DFT results

With DFT-r2SCAN, we obtain for Li₃Gd(BO₃)₂ (P2₁/c) a largest spin moment within a sphere of 6.87 μB and a best other order less best altermagnet of -0.2 meV per magnetic atom.